First-principles data

Task: estimate the r2SCAN+U result for BaCu2(TeO3)2Cl2 [P21].
Answer: first-neighbor distance r(Te–O) 1.88 Å, first-neighbor distance r(Cu–O) 1.93 Å, first-neighbor distance r(Cu–Cl) 2.34 Å and first-neighbor distance r(Ba–O) 2.58 Å

Task: estimate the r²SCAN result for WIrP [#62].
Answer: 5d-projected local density of states at the Fermi level per eV per tungsten atom 0.21, 5d-projected local density of states at the Fermi level per eV per iridium atom 0.14 and 3p-projected local density of states at the Fermi level per eV per phosphorus atom 0.029

Task: estimate the r²SCAN result for Sc$_{2}$FeSnSi [#12].
Answer: average Bader charge of Sc 1.50 e, average Bader charge of Fe -0.49 e, average Bader charge of Sn -1.50 e and average Bader charge of Si -1.01 e

Task: estimate the r²SCAN result for ScAgAl [#194].
Answer: real part ε$_{1}$ of the complex permittivity for 633 nm light -6.2 and Im(ε) at 633 nm 11